methylated amorphous SiO2 (a model of SiOCH), with 2.8 Si-CH3 and 1.4 OH per nm², reaction O-H* + HBpin → O-B(pin)* + H2 (HBpin = pinacolborane), 1.45 nm² cell
functional: r2SCAN+rVV10
remark: one patch of a glass that a learned potential made; the slab may have a lower form
Bader partial charge on the reacting O atom in the transition-state structure: -1.53 e
Bader partial charge on the reacting B atom in the transition-state structure: 2.34 e